DFT results

GGA-PBE predicts that a substitutional Co impurity at the Os site in FeSi-type OsSi (6.25% Co) has a lattice constant a of 4.774 Å, a mean distance from the doped site to its 4 nearest neighbours of 2.362 Å and a change in volume per atom of -1.190 %.
GGA-PBEsol gives Ti3Nb3Al2C4 in P3m1 a lattice constant a of 3.076 Å and a lattice constant c of 18.65 Å.
DFT-LDA gives cubic KSc3VP4 in P-43m a lattice constant a of 6.133 Å.
GGA-PBEsol gives a substitutional Pb impurity at the In site (site 3 of 3) in hexagonal In7Bi in P-6m2 (4.76% Pb) (remark: doubtful: differences from other cells or methods may come from unequal k-meshes, smearings or other settings) a lattice constant a of 6.772 Å, a lattice constant c of 5.392 Å, a mean distance from the doped site to its 12 nearest neighbours of 3.377 Å and a change in volume per atom of 0.889 %.
GGA-PBE gives a substitutional Au impurity at the Ni site in cubic Fe7Ni in Im-3m (1 in 4) a lattice constant a of 5.748 Å, a mean distance from the doped site to its 8 nearest neighbours of 2.573 Å and a change in volume per atom of 2.379 %.
GGA-PBEsol predicts that a substitutional Ti impurity at the La site in tetragonal LaCuOSe in P4/nmm (1 in 8) has a lattice constant a of 3.972 Å, a lattice constant c of 8.688 Å, a mean distance from the doped site to its 4 nearest neighbours of 1.950 Å and a change in volume per atom of -1.716 %.
r²SCAN predicts that orthorhombic AgCuS in Pnma has a lattice constant a of 8.140 Å, a lattice constant b of 3.985 Å, a lattice constant c of 6.575 Å, a density of 6.336 g/cm³, a mean distance to the nearest neighbour of 2.319 Å and a shortest distance between two atoms of 2.239 Å. When AgCuS (stromeyerite, Cmcm) is measured, the density is 6.26 g/cm³ (calculated from X-ray cell).
PBE+D3(BJ) gives a substitutional Ge impurity at the Ga site (next to 1 Ga and 3 S) in trigonal InGa3Se3S in P3m1 (1 in 12) a lattice constant a of 3.816 Å, a lattice constant c of 15.87 Å, a mean distance from the doped site to its 4 nearest neighbours of 2.487 Å and a change in volume per atom of 0.812 %.
GGA-PBEsol predicts that a substitutional W impurity at the vanadium site in cubic RbVF3 in Pm-3m (1 in 8) has a lattice constant a of 4.170 Å, a mean distance from the doped site to its 6 nearest neighbours of 2.106 Å and a change in volume per atom of 1.565 %.
rev-vdW-DF2 predicts that TaWTe4 in P-6m2 has a lattice constant a of 3.604 Å and a lattice constant c of 13.96 Å.
GGA-PBEsol gives Bi substituting for Sn (next to 4 S and 2 Te) in Sn2S3Te in Ima2 (25% Bi) a lattice constant a of 7.490 Å, a lattice constant b of 11.20 Å, a lattice constant c of 7.425 Å, a mean distance from the doped site to its 6 nearest neighbours of 2.874 Å and a change in volume per atom of 3.075 %.
PBE+D3(BJ) predicts that MoSeTe in R3m has a lattice constant a of 3.395 Å, a lattice constant c of 19.72 Å, a density of 7.654 g/cm³, a mean distance to the nearest neighbour of 2.597 Å and a mean spacing of the layers of 6.574 Å.